First-principles data

When Al(CH3)3 on Al/Rh-terminated RhAl(110) with 15.8 preadsorbed Al atoms/nm² (A = 1.01 nm²) is calculated with rev-vdW-DF2 (remark: this method missed its lab check on clean surfaces), the adsorption energy (negative if bound) is -1.12 eV and the change in adsorption energy from the clean surface (positive if weaker) is 0.35 eV.
We ran DD-r2SCAN on S substituting for N next to Mn substituting for Ga in GaN (gallium nitride) (lowest-energy configuration for each charge state) (remark: not checked against measurements) and found that its relaxation volume (charge 0) is 15.5 Å³, its slope of the formation energy with tensile biaxial strain in the (001) plane (charge 0) is -294 meV/%, its slope of the formation energy with tensile strain under uniaxial stress along [100] (charge 0, minimum over orientations) is -115 meV/% and its slope of the formation energy with tensile strain under uniaxial stress along [100] (charge 0, maximum over orientations) is -91 meV/%.
When an intermediate of the gas-phase ligand exchange Sc(Me-amd)Cp2 + AlH3 → ScHCp2 + AlH2(Me-amd) (singlet, with both the old and the new bonds; Me-amd: N,N'-dimethylacetamidinate) is calculated with PW6B95-D3(BJ)//ωB97X-D3(BJ) (remark: not checked against measurements), the enthalpy at 298 K relative to the separated reactants is -159.2 kJ/mol.
When an Al atom (bonded to 1 H at 1.68 Å and 4 O at 1.78 to 1.96 Å; bonded to the added H; 1.6 Å into the amorphous Al2O3 from the interface) at interstitial H (charge -1; 2.2 Å into the amorphous Al2O3 from the interface) in a stack of amorphous Al2O3 on amorphous SiO2 is calculated with DFT-HSE06 (remark: one small model of the interface; includes a wider rearrangement of the stack), the intrinsic-atomic-orbital (IAO) charge of Al (ground state) is 1.22 e.
When an As dangling bond (backed by one Al, one Ga and one In) with added S near the interface of Al2O3 on As-terminated In0.5Ga0.5As(001) (0.8 Å into the In0.5Ga0.5As from interface 2, the lower As-terminated (001) face of In0.5Ga0.5As against Al2O3) is calculated with HISS (remark: one site in one model; the defect moves or rebonds away from this site; the site was built around H, so may be tight; a lower structure may be missing; the passivant also bonds to other atoms; a nearby site is lower; a lower state of another sort isn't counted; not checked against measurements), the binding energy (positive if bound) relative to a free S atom (Fermi level at mid-gap of In0.5Ga0.5As) is 3.35 eV.
We ran r2SCAN+rVV10 on rescaled r2SCAN geometries on P bound to the Si vacancy in CoSi (cobalt silicide) (space group P2_13, no. 198) (P with 7 Co and 6 Si neighbors, incl. vacancy formation, μ_P from PH3 with H2 released, μ_Si from pure Si) (remark: not checked against measurements) and found that its solution energy (without zero-point energy) is 0.36 eV and its solution energy (with zero-point energy from r2SCAN) is 0.18 eV.
When diffusion of the pair of substitutional Mg and a vacancy on Ni sites along the Σ5 (310)[001] symmetric tilt grain boundary in CsCl-type NiAl is calculated with DFT-PBEsol (remark: not checked against measurements; a path might leave an antisite behind; a lower path may exist), the migration barrier (along [1-30]) is 4.36 eV, the migration barrier in the easiest direction minus the bulk's is -0.52 eV and the migration barrier in the easiest direction minus the bulk's, plus the segregation energy is -2.66 eV.
We ran DD-PBE0 + transition-state theory with r2SCAN prefactors on amorphous indium tungsten zinc oxide (In:W:Zn = 3:1:2 in atomic ratio) with interstitial hydrogen (sample #1, 155 atoms) (remark: a learned potential made the glass; the activation energy is too high, to judge by measurements on In-Ga-Zn oxides) and found that its activation energy of the defect's diffusivity (charge +1, 100 to 400 °C) is 1.01 eV and its log10 of the diffusivity's Arrhenius prefactor in cm²/s (charge +1, 100 to 400 °C) is -2.0.
When gaseous W(NH2)3Br2 is calculated with ωB97X-D3(BJ), the dipole moment is 1.99 D.
When Ga substituting for Al next to C substituting for O in alpha-Al2O3 (space group R-3c, no. 167) (charge +3, spin 1/2, about C1 symmetry, nucleus: O with 4 Al at 1.85 to 2.01 Å, 2.49 Å from the atom with the most spin) is calculated with DFT-HSE06, the principal ¹⁷O hyperfine value (smallest in size) is -10.3 MHz, the principal ¹⁷O hyperfine value (middle in size) is -10.7 MHz, the principal ¹⁷O hyperfine value (largest in size) is -32.3 MHz and the core-polarization part of the isotropic ¹⁷O hyperfine coupling is 5.52 MHz.
When the reaction Al(CH3COO)* + 2 F* → Al vacancy + AlF2(CH3COO)(g) at a top Al atom (originally bonded to 6 F) on sixfold-coordinated site on the α-AlF3 (01-12) surface (cell area 1.92 nm²) is calculated with rev-vdW-DF2//r2SCAN+rVV10 (remark: not checked against measurements), the desorption energy of the etch product is 5.53 eV.
When the surface reaction chd(ads) → cyclo[CH2CHCHCHCHCH](ads) + H(ads) on Pt(111) (chd: 1,3-cyclohexadiene) is calculated with rev-vdW-DF2, the C-H distance in the transition state (breaking bond) is 1.53 Å, the magnitude of the transition state's imaginary frequency (rigid slab) is 805 cm-1, the net Bader charge on the adsorbate in the transition state is 0.25 e and the zero-point correction to the forward barrier is -0.13 eV.
We ran DFT-r2SCAN on P hopping between interstitial positions in Ni2Si (nickel silicide) (space group Pnma, no. 62) (host Si pushed off its site and replaced by P in the relaxed initial state) (remark: not checked against measurements; the lowest interstitial has a host atom off its site, which may take a high barrier to reach; in the undisturbed crystal it would dissolve less, bind to vacancies more strongly and perhaps move faster; the small cell strains the saddle, raising its energy; reaching this path from the most stable site may cost more) and found that its migration barrier for diffusion along [010] (without zero-point energy) is 0.85 eV and its migration barrier for diffusion along [010] (with zero-point energy) is 0.83 eV.
When Co substituting for Ti in tausonite (SrTiO3) (best-case growth conditions for incorporation, μ_Co = -1.92 eV and μ_Ti = -8.87 eV with the elemental standard states as zero) is calculated with r2SCAN with HSE06 band edges (remark: not checked against measurements), the formation energy with Fermi level at valence band top (charge +3) is -1.32 eV.
We ran RPBE on rescaled r2SCAN geometries on an additional C atom in a-Ta50Si20N30 (in one cell, at the highest saddle of the easiest endless path, with nearby atoms Si 1.89, Si 1.90, Ta 2.12, Ta 2.17, Ta 2.34 Å away, without zero-point energy) (remark: not checked against measurements; for H in metallic glasses such barriers are mostly above the measured ones; a learned potential made the glass) and found that its activation energy of permeation (per atom, from diamond) is 2.00 eV.
We ran rev-vdW-DF2 on the dissociation of Al(CH3CH(CH2)CH3)3F* into Al(CH3CH(CH2)CH3)2F* and CH3CH(CH2)CH3* on Al/Ir-terminated IrAl(110) (remark: the path may not begin at the reactant's pose; DFT didn't follow the whole path) and found that its Al-C distance in the transition state (breaking bond) is 2.52 Å, its magnitude of the transition state's imaginary frequency (rigid slab) is 64 cm-1 and its zero-point correction to the forward barrier is -0.03 eV.
We ran PBEsol on HSE06 geometries on C on O's site next to Li on Ga's site in beta-Ga2O3 (space group C2/m) (charge +1, spin 1/2, on the Ga site with 6 O at a mean 2.00 Å and the O site with 4 Ga at a mean 2.01 Å, about Cs symmetry, nucleus: Ga with 4 O at 1.82 to 1.90 Å, 2.94 Å from the atom with the most spin, mean of 2 alike) (remark: this charge is never the stable one; the isotropic part lacks core polarization) and found that its isotropic ⁶⁹Ga hyperfine coupling a is 182 MHz and its axial ⁶⁹Ga hyperfine coupling b (A∥ = a + 2b) is 6.83 MHz.
When Ir(EtCp)(cod) adsorbed on Ir(100) (cod: 1,5-cyclooctadiene) is calculated with rev-vdW-DF2 (remark: this method missed its lab check on binding energies), the harmonic free energy of adsorption at 10 Pa (200 °C) is -0.42 eV, the harmonic free energy of adsorption at 10 Pa (300 °C) is -0.13 eV and the harmonic free energy of adsorption at 10 Pa (400 °C) is 0.16 eV.
We ran rev-vdW-DF2 on AlFI* → AlF* + I* on the Al-terminated Ni2Al3(10-11) surface (remark: this method missed its lab check) and found that its activation barrier from the adsorbed reactant is 0.27 eV.
We ran DFT-r2SCAN on Ti on In's site in wurtzite InN (space group P63mc) (charge +1) and found that its displacement of Ti from the lattice site is 0.01 Å.
When gaseous ZrF4(AsH3) (name: (arsine)tetrafluorozirconium) is calculated with ωB97M-V//ωB97X-D3(BJ), the Zr 4d share of the extra electron's orbital in the fragmented anion is 59 %, the Zr 5s share of the extra electron's orbital in the fragmented anion is 32 %, the F 2p share of the extra electron's orbital in the fragmented anion is 6 % and the root-mean-square radius of the extra electron's orbital in the fragmented anion is 1.8 Å.
When gallium substituting for aluminum near the interface of amorphous Al2O3 on amorphous InGaZnO4 (d = 1.3 Å from interface 2 into a-Al2O3, local coordination 4 × O) is calculated with TASK (remark: one site in one model; shallow levels aren't counted), the stable charge across the gap of amorphous InGaZnO4 is 0.00 e.
We ran DFT-r2SCAN on an O atom (bonded to 3 In and 1 Ga; 3.41 Å from the defect) at an O vacancy (charge 0; the missing O was bonded to 3 In; nearest metals In at 1.7 Å, In at 2.0 Å, In at 2.2 Å, In at 3.2 Å and In at 3.3 Å) in indium gallium oxide (amorphous, 2 In per 1 Ga) (remark: not checked against measurements; a learned potential made the glass; with the core hole its sign may differ) and found that its initial-state O 1s binding-energy shift (relative to its element's mean in the defect-free film) is 0.27 eV and its initial-state O 1s binding-energy shift (relative to the same atom without the defect) is -0.01 eV.
We ran DD-PBE0 on HSE06 geometries on Co on Ti's site in anatase TiO2 (space group I41/amd) (charge +2, spin 3/2, about C1 symmetry, nucleus: Co with 6 O at 1.76 to 1.93 Å, part of the defect and with the most spin) (remark: transition-metal guests' couplings missed their lab check; a lower, rearranged state exists; the orbital term is left out, and may be large) and found that its isotropic ⁵⁹Co hyperfine coupling a is -76.0 MHz and its axial ⁵⁹Co hyperfine coupling b (A∥ = a + 2b) is -36.3 MHz.